Computed values

r2SCAN predicts that an O atom (bonded to 1 Ga and 2 Zn; 2.85 Å from the defect) at interstitial H (charge -1; as H on metal; nearest metals Ga at 1.6 Å, Ga at 2.4 Å, Zn at 3.0 Å, Zn at 3.2 Å and Zn at 3.3 Å) in gallium zinc oxide (amorphous, 1 Ga per 2 Zn) (remark: not checked against measurements; a learned potential made the glass; usually not the lowest form at this charge; includes a lasting rearrangement of the glass; without the cell's charged background, about 0.2 eV higher per unit of positive charge; with the core hole its sign may differ) has an initial-state contribution to the O 1s binding energy shift from the average over O atoms in the defect-free film of -0.51 eV and an initial-state ΔBE(O 1s) vs. the same atom without the defect of 0.06 eV.

r2SCAN predicts that an O atom (bonded to 1 Ga and 3 Zn; to 3 Zn without the defect; 3.78 Å from the defect) at interstitial H (charge -1; as a hydroxyl; nearest metals Zn at 2.4 Å, Zn at 2.5 Å, Zn at 2.6 Å, Zn at 2.6 Å and Zn at 2.8 Å) in gallium zinc oxide (amorphous, 1 Ga per 5 Zn) (remark: not checked against measurements; a learned potential made the glass; it may ionize in a larger cell; metals trap two of the electrons, and in HSE06 such forms are almost never as stable as charge +1; includes a lasting rearrangement of the glass; without the cell's charged background, about 0.2 eV higher per unit of positive charge; with the core hole its sign may differ) has an initial-state contribution to the O 1s binding energy shift from the average over O atoms in the defect-free film of 0.21 eV and an initial-state ΔBE(O 1s) vs. the same atom without the defect of 1.13 eV.

r2SCAN gives an O atom (bonded to 1 In and 3 Zn; 2.93 Å from the defect) at an O vacancy holding two H (charge +2; as one H on metal and a hydroxyl; the missing O was bonded to 4 Zn; nearest metals Zn at 1.9 Å, Zn at 1.9 Å, Zn at 2.1 Å, Zn at 3.2 Å and Zn at 3.4 Å) in indium zinc oxide (amorphous, 1 In per 3 Zn) (remark: not checked against measurements; a learned potential made the glass; without the cell's charged background, about 0.2 eV higher per unit of positive charge; with the core hole its sign may differ) an initial-state contribution to the O 1s binding energy shift from the average over O atoms in the defect-free film of 0.62 eV and an initial-state ΔBE(O 1s) vs. the same atom without the defect of 0.40 eV.

r2SCAN predicts that an O atom (neighbours Ga at 1.86 Å (which has 4 O), Ga at 1.93 Å (5 O), In at 2.28 Å (6 O), In at 2.37 Å (6 O)) in amorphous 3:2:1 indium-gallium-zinc oxide (quenched, defect-free, sample ID 8) (remark: not checked against measurements; a learned potential made the glass) has an initial-state contribution to the O 1s binding energy shift from the average over O atoms in the defect-free film of 0.39 eV.

r2SCAN predicts that an O atom (bonded to 3 Ga; 3.71 Å from the defect) at interstitial H (charge -1; as a hydroxyl; nearest metals Ga at 2.4 Å, Ga at 2.4 Å, Ga at 2.6 Å, Ga at 2.6 Å and Ga at 2.6 Å) in Ga2O3 in the amorphous phase (remark: not checked against measurements; a learned potential made the glass; metals trap two of the electrons; includes a lasting rearrangement of the glass; without the cell's charged background, about 0.2 eV higher per unit of positive charge; with the core hole its sign may differ) has an initial-state contribution to the O 1s binding energy shift from the average over O atoms in the defect-free film of 0.30 eV and an initial-state ΔBE(O 1s) vs. the same atom without the defect of 0.03 eV.

r2SCAN predicts that an O atom (bonded to 2 In and 1 Ga; 2.90 Å from the defect) at an O vacancy holding one H (charge -1; as H on metal; the missing O was bonded to 1 In and 2 Ga; nearest metals In at 1.8 Å, Ga at 1.8 Å, Ga at 2.4 Å, Zn at 2.8 Å and In at 2.9 Å) in amorphous 2:3:1 indium-gallium-zinc oxide (remark: not checked against measurements; a learned potential made the glass; metals trap two of the electrons, and in HSE06 such forms are almost never as stable as charge +1; without the cell's charged background, about 0.2 eV higher per unit of positive charge; with the core hole its sign may differ) has an initial-state contribution to the O 1s binding energy shift from the average over O atoms in the defect-free film of -0.13 eV and an initial-state ΔBE(O 1s) vs. the same atom without the defect of -0.14 eV.

r2SCAN predicts that an O atom (bonded to 3 In and 1 Zn; 3.16 Å from the defect) at an O vacancy holding two H (charge 0; as two H on metals; the missing O was bonded to 1 In and 2 Zn; nearest metals Zn at 2.0 Å, In at 2.1 Å, Zn at 2.3 Å, In at 3.4 Å and In at 3.4 Å) in indium zinc oxide (amorphous, 2 In per 1 Zn) (remark: not checked against measurements; a learned potential made the glass; with the core hole its sign may differ) has an initial-state contribution to the O 1s binding energy shift from the average over O atoms in the defect-free film of 0.14 eV and an initial-state ΔBE(O 1s) vs. the same atom without the defect of -0.09 eV.

r2SCAN predicts that an O atom (bonded to 1 In, 1 Ga and 1 Zn; 2.83 Å from the defect) at an O vacancy holding two H (charge +2; as one H on metal and a hydroxyl; the missing O was bonded to 2 In and 2 Zn; nearest metals In at 2.1 Å, In at 2.2 Å, Zn at 2.6 Å, Zn at 3.1 Å and Zn at 3.2 Å) in amorphous 2:1:3 indium-gallium-zinc oxide (remark: not checked against measurements; a learned potential made the glass; without the cell's charged background, about 0.2 eV higher per unit of positive charge; with the core hole its sign may differ) has an initial-state contribution to the O 1s binding energy shift from the average over O atoms in the defect-free film of -0.09 eV and an initial-state ΔBE(O 1s) vs. the same atom without the defect of 0.25 eV.

r2SCAN predicts that an O atom (bonded to 2 In and 1 Ga; 3.27 Å from the defect) (the lower in shift of 2 such) at an O vacancy holding one H (charge -1; as H on metal; the missing O was bonded to 1 In and 2 Ga; nearest metals In at 1.7 Å, Ga at 1.9 Å, Ga at 2.4 Å, In at 3.2 Å and Ga at 3.4 Å) in indium gallium oxide (amorphous, 2 In per 1 Ga) (remark: not checked against measurements; a learned potential made the glass; it may ionize in a larger cell; metals trap two of the electrons, and in HSE06 such forms are almost never as stable as charge +1; without the cell's charged background, about 0.2 eV higher per unit of positive charge; with the core hole its sign may differ) has an initial-state contribution to the O 1s binding energy shift from the average over O atoms in the defect-free film of -0.27 eV and an initial-state ΔBE(O 1s) vs. the same atom without the defect of -0.10 eV.

r2SCAN gives an O atom (bonded to 1 In, 1 Ga and 2 Zn; 2.96 Å from the defect) at an O vacancy holding one H (charge -1; as H on metal; the missing O was bonded to 3 In and 1 Zn; nearest metals In at 1.8 Å, In at 2.1 Å, Zn at 2.2 Å, In at 2.3 Å and Ga at 3.2 Å) in amorphous 2:1:1 indium-gallium-zinc oxide (remark: not checked against measurements; a learned potential made the glass; it may ionize in a larger cell; metals trap two of the electrons, and in HSE06 such forms are almost never as stable as charge +1; without the cell's charged background, about 0.2 eV higher per unit of positive charge; with the core hole its sign may differ) an initial-state contribution to the O 1s binding energy shift from the average over O atoms in the defect-free film of 0.10 eV and an initial-state ΔBE(O 1s) vs. the same atom without the defect of 0.07 eV.

r2SCAN gives an O atom (bonded to 1 Ga and 3 Zn; 2.89 Å from the defect) at interstitial H (charge -1; as a hydroxyl; nearest metals Zn at 2.5 Å, Ga at 2.5 Å, Zn at 2.5 Å, Ga at 2.6 Å and Ga at 3.0 Å) in gallium zinc oxide (amorphous, 1 Ga per 1 Zn) (remark: not checked against measurements; a learned potential made the glass; metals trap two of the electrons; includes a lasting rearrangement of the glass; without the cell's charged background, about 0.2 eV higher per unit of positive charge; with the core hole its sign may differ) an initial-state contribution to the O 1s binding energy shift from the average over O atoms in the defect-free film of 0.13 eV and an initial-state ΔBE(O 1s) vs. the same atom without the defect of -0.02 eV.

r2SCAN gives an O atom (bonded to 1 In, 1 Ga and 2 Zn; 3.95 Å from the defect) at an O vacancy with one H 3.2 Å away (charge -1; as H on metal; the missing O was bonded to 2 In, 1 Ga and 1 Zn; the metals nearest to the vacant site are Ga at 1.5 Å, In at 1.9 Å, In at 2.1 Å, Ga at 3.7 Å and In at 3.8 Å) in amorphous 4:1:1 indium-gallium-zinc oxide (remark: not checked against measurements; a learned potential made the glass; it may ionize in a larger cell; metals trap two of the electrons, and in HSE06 such forms are almost never as stable as charge +1; includes a lasting rearrangement of the glass; without the cell's charged background, about 0.2 eV higher per unit of positive charge; with the core hole its sign may differ) an initial-state contribution to the O 1s binding energy shift from the average over O atoms in the defect-free film of -0.05 eV and an initial-state ΔBE(O 1s) vs. the same atom without the defect of 0.03 eV.

r2SCAN gives an O atom (bonded to 1 In and 2 Ga; 3.01 Å from the defect) at interstitial H (charge -1; as a hydroxyl; nearest metals Zn at 2.3 Å, Zn at 2.4 Å, In at 2.4 Å, Zn at 2.5 Å and Ga at 3.3 Å) in amorphous In-Ga-Zn oxide (In:Ga:Zn = 2:1:2) (remark: not checked against measurements; a learned potential made the glass; it may ionize in a larger cell; metals trap two of the electrons, and in HSE06 such forms are almost never as stable as charge +1; without the cell's charged background, about 0.2 eV higher per unit of positive charge; with the core hole its sign may differ) an initial-state contribution to the O 1s binding energy shift from the average over O atoms in the defect-free film of 0.28 eV and an initial-state ΔBE(O 1s) vs. the same atom without the defect of -0.14 eV.

r2SCAN predicts that an O atom (bonded to 2 Ga and 1 Zn; 2.72 Å from the defect) at interstitial H (charge -1; as H on metal; nearest metals Zn at 1.7 Å, Ga at 1.7 Å, Zn at 2.5 Å, Ga at 2.9 Å and Ga at 3.1 Å) in amorphous Ga-Zn oxide (Ga:Zn = 5:1) (remark: not checked against measurements; a learned potential made the glass; usually not the lowest form at this charge; without the cell's charged background, about 0.2 eV higher per unit of positive charge; with the core hole its sign may differ) has an initial-state contribution to the O 1s binding energy shift from the average over O atoms in the defect-free film of -0.32 eV and an initial-state ΔBE(O 1s) vs. the same atom without the defect of 0.00 eV.

r2SCAN gives an O atom (bonded to 2 In and 1 Ga; 3.43 Å from the defect) at an O vacancy with one H 4.1 Å away (charge -1; as H on metal; the missing O was bonded to 2 Ga and 1 Zn; the metals nearest to the vacant site are In at 2.0 Å, In at 2.1 Å, In at 2.4 Å, Ga at 2.8 Å and Ga at 3.5 Å) in InGaZnO4 in the amorphous phase (remark: not checked against measurements; a learned potential made the glass; it may ionize in a larger cell; metals trap two of the electrons, and in HSE06 such forms are almost never as stable as charge +1; without the cell's charged background, about 0.2 eV higher per unit of positive charge; with the core hole its sign may differ) an initial-state contribution to the O 1s binding energy shift from the average over O atoms in the defect-free film of -0.18 eV and an initial-state ΔBE(O 1s) vs. the same atom without the defect of -0.11 eV.

r2SCAN gives an O atom (bonded to 3 In and 1 Zn; 3.12 Å from the defect) (the higher in shift of 2 such) at an O vacancy holding one H (charge -1; as H on metal; the missing O was bonded to 2 In and 2 Zn; nearest metals Zn at 1.8 Å, Zn at 1.9 Å, In at 2.1 Å, In at 2.6 Å and Zn at 3.7 Å) in amorphous 3:1:1 indium-gallium-zinc oxide (remark: not checked against measurements; a learned potential made the glass; it may ionize in a larger cell; metals trap two of the electrons, and in HSE06 such forms are almost never as stable as charge +1; without the cell's charged background, about 0.2 eV higher per unit of positive charge; with the core hole its sign may differ) an initial-state contribution to the O 1s binding energy shift from the average over O atoms in the defect-free film of 0.28 eV and an initial-state ΔBE(O 1s) vs. the same atom without the defect of 0.01 eV.